Computed values

r2SCAN ΔSCF on r2SCAN+rVV10 geometries gives a C atom (in C5H13O2Si; bonded to 2 H, C and Si) of the adsorbed product of the step O-H* + Si(nPr)(OMe)3 → O-Si(nPr)(OMe)2* + MeOH on silanol-terminated SiO2 (α-cristobalite, (101) face) with 4.9 single ≡Si–OH sites per nm² (surface concentration Γ = 0.61 nm⁻²) (remark: not checked against measurements; the product may have lower forms) a core-level C 1s binding-energy shift (relative to C bonded to 2 H, C and Si in gaseous Si(nPr)(OMe)3) of 0.43 eV, an initial-state part of the C 1s shift (relative to C bonded to 2 H, C and Si in gaseous Si(nPr)(OMe)3) of 1.00 eV and a final-state (screening) part of the C 1s shift (relative to C bonded to 2 H, C and Si in gaseous Si(nPr)(OMe)3) of -0.57 eV.
RPBE ΔSCF on r2SCAN+rVV10 geometries predicts that a C atom (bonded to 3 H and Pt; 4.3 Å above the adsorbate-free surface's top heavy atom; one of 2 alike) of intact adsorbed Pt(MeCp)Me3 on p(2×2)-O/Ir(111) (0.25 ML, fcc hollow) (surface concentration Γ = 0.98 nm⁻²) (remark: not checked against measurements; a charge-transfer final state, so the main line may lie higher) has a C 1s BE shift (adsorbate-free surface WF added, ref. C bonded to 3 H and Pt in MeCpPtMe3 gas) of 0.30 eV.
r2SCAN ΔSCF on r2SCAN+rVV10 geometries predicts that a C atom (in C3H8N; bonded to 3 H and C) of the adsorbed product of the step Hf(NEtMe)4 → Hf(NEtMe)3* + NEtMe* on bare Si(100) p(2×2) surface with tilted dimers (surface concentration Γ = 0.85 nm⁻²) (remark: not checked against measurements; the product may have lower forms) has a C 1s binding energy shift relative to C bonded to 3 H and one C in gas-phase Hf(NEtMe)4 of -0.23 eV, an initial-state part of the C 1s shift (relative to C bonded to 3 H and C in gaseous Hf(NEtMe)4) of 1.27 eV and a final-state (screening) part of the C 1s shift (relative to C bonded to 3 H and C in gaseous Hf(NEtMe)4) of -1.50 eV.
HSE06 ΔSCF on r2SCAN+rVV10 geometries predicts that a C atom (in C2H3O2; bonded to 2 O and C) of reacted acetic acid (split into C2H3O2 (on Hf) and H (on O)) on a-HfO2 with F coverage of 6.7 nm⁻² (surface concentration Γ = 0.84 nm⁻²) (remark: not checked against measurements; one small patch, and a learned potential made the glass; the surface is metastable, as it has a lower form; other products may be lower; less sure, as electrons probably drifted into a level that the hole pulls down) has a C 1s binding energy minus that of C bonded to 2 O and C in gaseous AcOH of -0.44 eV.
PBEsol ΔSCF on r2SCAN+rVV10 geometries predicts that a C atom (bonded to H, 2 C and Hf, and to Ru of the surface) of intact adsorbed HfCp2Cl2 on adsorbate-free Ru(0001) (surface concentration Γ = 0.99 nm⁻²) (remark: not checked against measurements; at best metastable, as a reacted form is lower) has a core-level C 1s binding-energy shift (relative to C bonded to H, 2 C and Hf in gaseous HfCp2Cl2, after adding the adsorbate-free surface's work function) of -0.75 eV.
PBEsol ΔSCF on r2SCAN+rVV10 geometries gives a C atom (bonded to 3 H and C) of intact adsorbed BuOH on bare Mo(110) (coverage 0.89 per nm²) (remark: not checked against measurements; the hole is probably overscreened in this small cell) a core-level C 1s binding-energy shift (relative to C bonded to 3 H and C in gaseous BuOH, after adding the adsorbate-free surface's work function) of -0.94 eV.
RPBE ΔSCF on r2SCAN+rVV10 geometries predicts that a C atom (bonded to N and 2 C; C-N 1.35 Å, C-C 1.41 to 1.43 Å) of intact adsorbed benzotriazole on bare RuAl(110) (coverage 1.00 per nm²) (remark: not checked against measurements) has a core-level C 1s binding-energy shift (relative to C bonded to N and 2 C in gaseous benzotriazole, 1.36, 1.39 and 1.41 Å from its heavy neighbours, after adding the adsorbate-free surface's work function) of -1.67 eV.
PBEsol ΔSCF on r2SCAN+rVV10 geometries gives a C atom (bonded to 3 H and Al, and to Ni of the surface; C-Al 2.08 Å, C-surface Ni 2.20 Å) of intact adsorbed AlMe3 on clean NiSi(010) slab (Miller indices referred to the Pnma cell with b shortest) (surface concentration Γ = 0.89 nm⁻²) (remark: not checked against measurements; the thin slab distorts; the surface is metastable, as it has a lower form; at best metastable, as a reacted form is lower) a C 1s binding energy shift relative to C bonded to 3 H and Al in gas-phase trimethylaluminum, with the work function of the adsorbate-free surface added of -1.14 eV.
r2SCAN ΔSCF on r2SCAN+rVV10 geometries predicts that a C atom (bonded to 3 H and S) of intact adsorbed MeSO3H on pristine TiN(100) (surface concentration Γ = 0.86 nm⁻²) (remark: not checked against measurements; at best metastable, as a reacted form is lower) has a core-level C 1s binding-energy shift (relative to C bonded to 3 H and S in gaseous MeSO3H, after adding the adsorbate-free surface's work function) of -1.93 eV, an initial-state part of the C 1s shift (relative to C bonded to 3 H and S in gaseous MeSO3H, after adding the adsorbate-free surface's work function) of 0.56 eV and a final-state (screening) part of the C 1s shift (relative to C bonded to 3 H and S in gaseous MeSO3H, after adding the adsorbate-free surface's work function) of -2.49 eV.
r2SCAN ΔSCF on r2SCAN+rVV10 geometries gives a C atom (bonded to 2 O and C, and to O of the surface) of intact adsorbed CF3COOH on bare α-Al2O3(0001) (coverage 0.73 per nm²) (remark: not checked against measurements; at best metastable, as a reacted form is lower; a bond of the surface opens) a C 1s binding energy minus that of C bonded to 2 O and C in gaseous CF3COOH of -1.61 eV, an initial-state C 1s binding energy shift with respect to C bound to 2 O and another C in gaseous CF3COOH of 0.17 eV and a relaxation contribution to the C 1s chemical shift, referenced to carbon bonded to 2 O and one C in the free CF3COOH molecule of -1.78 eV.
RPBE ΔSCF on r2SCAN+rVV10 geometries gives a C atom (in CH3; bonded to 3 H, and to 3 W of the surface) of the adsorbed product of the step SiMe3* → SiMe2* + Me* (earlier: SiMe3(NMe2) dissociates at its bond to NMe2) on adsorbate-free W(110) (surface concentration Γ = 0.88 nm⁻²) (remark: not checked against measurements; the product may have lower forms) a C 1s core-electron binding energy shift (ΔCEBE) from C with 3 H and one Si as bonded neighbours in an isolated DMATMS molecule, adsorbate-free work function added of -0.42 eV.
r2SCAN ΔSCF on r2SCAN+rVV10 geometries predicts that a C atom (bonded to 2 H, C and Al; one of 3 alike) of intact adsorbed AlEt3 on 4H-SiC(0001) surface whose top silicon atoms each carry one chemisorbed OH (surface concentration Γ = 1.02 nm⁻²) (remark: not checked against measurements; an idealized termination) has a C 1s core-level shift vs. C bonded to 2 H, C and Al in gas-phase Al(C2H5)3 of -1.79 eV, an initial-state part of the C 1s shift (relative to C bonded to 2 H, C and Al in gaseous AlEt3) of -0.73 eV and a final-state (screening) part of the C 1s shift (relative to C bonded to 2 H, C and Al in gaseous AlEt3) of -1.06 eV.
HSE06 ΔSCF on r2SCAN+rVV10 geometries predicts that a C atom (in C2H6N; bonded to 3 H and N; one of 2 alike) of reacted SiMe2(NMe2)2 (split into C4H12NSi (on Al and N) and C2H6N (on Al)) on pristine AlN(10-10) (surface concentration Γ = 1.08 nm⁻²) (remark: not checked against measurements; other products may be lower) has a ΔE_b(C 1s) vs. C bound to 3 H and one N in gaseous (CH3)2Si[N(CH3)2]2 of -0.85 eV.